Calculated properties

At the HSE06 level, a (110)-oriented surface of Rb5Cl4I (space group No. 139) (10.1 Å film) shows a CBM depth below vacuum of 1.10 eV.